1. amorphous SiO2 surface with an OH density of 4.1 nm⁻², reaction O-H* + O-SiH2(NEt2)* → (O)2SiH2* + HNEt2 (later ligand exchange; following O-H* + SiH2(NEt2)2 → O-SiH2(NEt2)* + HNEt2; the grafted Si is bonded to one O of the surface), surface supercell of 1.45 nm²: ωB97M-V//r2SCAN+rVV10 with a CCSD(T) cluster correction (remark: r2SCAN+rVV10 missed its lab check on barriers; may be largely strain; one patch of a glass that a learned potential made) forward reaction barrier, E_a,fwd 0.57 eV, reverse barrier from the adsorbed products 0.95 eV, overall energy barrier including desorption (largest rise from any state to a later one) 0.59 eV